Computed values

Compound & Space group & Case & Method & Remark & Result & observed \\
\hline
Lu$_{2}$BrClI$_{4}$ & #6 & - & PET-OMat-S+D3(BJ) (machine-learned potential) & - & VRH shear modulus G 8.02 GPa; E$_{VRH}$ 20.37 GPa; max. Γ phonon freq. (computed cell) 215.0 cm^-1; mixing enthalpy with respect to P21/m LuBrI$_{2}$ and P21/m LuClI$_{2}$ 3.417 meV per atom; isotropic Poisson ratio (VRH) 0.269 & - \\
MgZnIn & F-43m & - & HSE06 & without LO-TO splitting & highest optical phonon frequency at Γ 200 cm^-1 & - \\
LuIr & #194 & -1.2% [0001] uniaxial strain & HSE12s & - & N(E) within ~0.2 eV of E$_{F}$ 0.469 states/eV per atom; average v$_{F}$ 3.877 10⁵ m/s; ΔE vs. the undeformed cell 0.583 meV per atom; applied uniaxial stress (σ > 0 for tension) -0.955 GPa & - \\
Ca$_{4}$Zn$_{3}$HgAs$_{4}$ & #1 & - & HSE06 & - & volume 23.8 A^3/atom & - \\
CsBiS$_{2}$ & #160 & - & PBEsol & - & lowest optical phonon frequency at Γ (imaginary shown as negative) 44.38 cm^-1; one-third of the trace of the high-frequency dielectric tensor 7.913; n$_{avg}$ (long-wavelength limit, mean over directions) 2.813 & - \\
TaNbFe & #74 & - & r²SCAN & - & bulk modulus 218 GPa & - \\
CoPd$_{5}$ & #189 & (10-10) biaxial strain, ε = +1.5% & PBEsol & - & magnetization M 0.65 μB/atom & - \\
Ba$_{2}$Bi$_{2}$O$_{2}$TeS$_{2}$ & #12 & - & r²SCAN & doubtful: the cell and its end members may not have kept one structure & mixing enthalpy with respect to C2/m Ba$_{2}$Bi$_{2}$O$_{2}$S$_{3}$ and C2/m Ba$_{2}$Bi$_{2}$O$_{2}$Te$_{3}$ 28.26 meV per atom & - \\
BSeCl & #38 & +2% [010] uniaxial strain & r²SCAN+D3(BJ) & - & calculated lowest direct bandgap 2.304 eV & - \\
HfZr$_{3}$GeSi & #5 & - & HSE06 & - & calculated energy band gap 0.00 eV & - \\
Bi$_{2}$Te$_{3}$ & #12 & - & r²SCAN+D3(BJ) & - & a 7.610 angstrom; b 4.391 angstrom; lattice constant c 10.78 angstrom; density 7.598 g cm⁻³; average nearest-neighbor distance ⟨d$_{NN}$⟩ 3.097 angstrom; average distance from Bi to its 6 nearest neighbors 3.157 angstrom & Bi2Te3 (tellurobismuthite, Bi2Te2S type, R-3m): density 7.862 g/cm³ (298 K, X-ray diffraction) \\
AgGaGeSe4 & I-4 & +2.4% uniaxial strain along [100] & evGW0@r²SCAN & - & calculated energy band gap 2.37 eV & unstrained AgGaGeSe4 (tetragonal): band gap 2.27 eV \\